DFT results

According to SG4, Mg2Zn4S3Te3 (space group P3m1) has a lowest zone-center optical phonon frequency (negative if imaginary) of 20.76 cm^-1.